DFT results

compound; symmetry; system; theory; remark; result; experimental value
dried a-SiO2 with strained, exposed Si atoms and 1.4 free OH groups per nm²; -; "C atom (in C3H6O; bonded to O and 2 C, and to O of the surface) of reacted acetone (inserted into a surface Si-O bond), adsorbed at an areal density of 0.69/nm²"; r2SCAN ΔSCF on r2SCAN+rVV10 geometries; "not checked against measurements; one small patch, and a learned potential made the glass; the surface is metastable, as it has a lower form; other products may be lower"; "core-level C 1s binding-energy shift (relative to C bonded to O and 2 C in gaseous acetone) 0.40 eV; initial-state part of the C 1s shift (relative to C bonded to O and 2 C in gaseous acetone) 1.71 eV; final-state (screening) part of the C 1s shift (relative to C bonded to O and 2 C in gaseous acetone) -1.31 eV"; -
hydrogenated amorphous silicon carbonitride (SiCN:H) with 39% H (modelled as Si36N22C28H54); -; reaction Si-C + H2O → Si-OH + H-C of one molecule with one Si-C bond, at one 1.91 Å bond picked for a low transition state, with the attacked Si bonded to 1 N and 3 C, and the leaving C to 4 Si at angles of 99°, 102° and 108° to the bond; transition-state theory on r2SCAN+rVV10; "not checked against measurements; the glass is a bond-switching model; other bonds change too; the highest of 3 saddles; rough, as the saddle's unstable mode wasn't resolved; no tunnelling or back reaction"; log10 of the prefactor in s⁻¹ (including the zero-point term, 900 °C) 11.3; -
Al1 Ru1; #221; antimony incorporated on the ruthenium sublattice; DFT (PBEsol); "not checked against measurements; may not be converged with the cell's size"; "formation energy relative to that of Sb's most stable site (extreme Ru-rich limit, where a native defect costs no energy) 2.69 eV; formation energy relative to that of Sb's most stable site (extreme Al-rich limit, where a native defect costs no energy) 0.42 eV; formation energy relative to that of Sb's most stable site (chemical potentials midway between their two extremes) 1.55 eV"; -
antipolar o-Hf0.5Zr0.5O2 (Pbca) with 12.5% of cation sites occupied by Sc and 12.5% by Ta; -; zero stress, one Hf12Zr12Sc4Ta4O64 special quasirandom structure (SQS); DFT (LDA); not checked against measurements; "shortest edge of the pseudocubic cell 4.938 Å; middle edge of the pseudocubic cell 4.994 Å; longest edge of the pseudocubic cell 5.167 Å"; -
N1 Ta1; #187; (11-20) slab, WC-type structure, 16.1 Å slab, relaxed in the 1×1 cell, cut between atomic planes 1.47 Å apart, with Ta and N outermost on both sides; DFT (r2SCAN); r2SCAN probably overstates the clean faces' magnetism; work function 4.3 eV; N1 Ta1 (phase not stated): work function = 4.3 eV (film, approximate, gate metal)
NiAl(110) (clean surface); -; "reaction Hf(NMe2)4 → C8H23HfN4* + H* (by C-H scission; Hf(NMe2)4 = tetrakis(dimethylamido)hafnium) at a full inhibitor layer of aniline (bound by aniline → C6H6N* + ½ H2; 4.3 per nm²), less one molecule per cell,, 0.92 nm² of surface per supercell"; r2SCAN+rVV10; not checked against measurements; "transition-state energy (relative to the separated reactants) 0.63 eV; shift of the transition-state energy by the inhibitor (inhibited less uninhibited surface, each at its best site) 2.12 eV"; -
reaction SiBr3I* → SiBr2I* + Br* on Si-terminated ZrSi2(021) (axes c < a < b); -; -; rev-vdW-DF2; "this method missed its lab check; the path may rise further; only an estimate, as no saddle converged"; "activation barrier from the adsorbed reactant 0.04 eV; energy of the transition state relative to the gas-phase reactant -0.74 eV"; -
a 5-layer stack of BN in Ab Bc Ab Ba Ac stacking; -; sites lettered from the bottom, anions in capitals; r2SCAN+rVV10; not checked against measurements; computed band gap 4.9 eV; -
potassium-doped ZrO2 in the polar Pca2_1 phase, K on 6.25% of cation sites with compensating V_O on 4.69% of O sites; -; mechanically free, single Zr30K2O61 SQS, monodomain, long axis as 1, polarization as 3, sign of P taken from the fluorite reference; DFT (LDA); "not checked against measurements; a more distorted form of the stress-free polar phase is lower"; "piezoelectric constant e33 -1.54 C/m²; piezoelectric constant e31 -0.91 C/m²; piezoelectric constant e32 -1.83 C/m²; piezoelectric constant e15 -0.11 C/m²; piezoelectric constant e24 0.52 C/m²"; -
bare monoclinic HfO2(001); -; "surface Hf atom (bonded to 6 O; 0.8 Å below the adsorbate-free surface's top heavy atom) beside reacted HF (split into F (on Hf) and H (on O)), coverage 0.95 per nm²"; r2SCAN+rVV10; "the surface is metastable, as it has a lower form; other products may be lower"; "shortest bond length Hf-O 2.04 Å; longest bond length Hf-O 2.23 Å"; -
D022 HfGa3; #139; geometry optimized at the r²SCAN level; DFT (PBEsol); -; mean Fermi velocity 8.78 ×10⁵ m/s; -
isolated Ru adatom at the B-type step of Ru(0001), triangular microfacet, with every third step-edge site occupied by Si; -; -; transition-state theory on RPBE with PBEsol's prefactor; "the same calculation in r2SCAN+rVV10 missed its lab check on barriers; functionals disagree on its spin; the added element's arrangement is assumed"; "rate per path of hopping along the step's foot (25 °C) 40 s⁻¹; rate per path of hopping along the step's foot (100 °C) 5400 s⁻¹; rate per path of hopping along the step's foot (250 °C) 1.5e+06 s⁻¹; rate per path of hopping along the step's foot (400 °C) 3.2e+07 s⁻¹"; -